Calculated properties

scattering in proportion to the density of states in r2SCAN with spin-orbit coupling predicts that Rb₂NiP₂ in Cmcm (temperature: 300, doping: 20) has a Seebeck coefficient with 10²⁰ electrons per cm³ at 300 K, with scattering in proportion to the density of states of -189 μV/K and a Seebeck coefficient with 10²⁰ holes per cm³ at 300 K, with scattering in proportion to the density of states of 296 μV/K.
scattering in proportion to the density of states in r2SCAN with spin-orbit coupling gives Tl2CdSnTe4 in I-42m (temperature: 300, doping: 20) a Seebeck coefficient with 10²⁰ electrons per cm³ at 300 K, with scattering in proportion to the density of states of -26 μV/K and a Seebeck coefficient with 10²⁰ holes per cm³ at 300 K, with scattering in proportion to the density of states of 35 μV/K.
scattering in proportion to the density of states in r2SCAN with spin-orbit coupling gives Ag₂BaGeS₄ in I-42m (temperature: 300, doping: 20) a Seebeck coefficient with 10²⁰ electrons per cm³ at 300 K, with scattering in proportion to the density of states of -14 μV/K and a Seebeck coefficient with 10²⁰ holes per cm³ at 300 K, with scattering in proportion to the density of states of 46 μV/K.
scattering in proportion to the density of states in r2SCAN with spin-orbit coupling predicts that RaCu4SnSe4 in Amm2 (temperature: 300, doping: 20) has a Seebeck coefficient with 10²⁰ electrons per cm³ at 300 K, with scattering in proportion to the density of states of -59 μV/K and a Seebeck coefficient with 10²⁰ holes per cm³ at 300 K, with scattering in proportion to the density of states of 115 μV/K.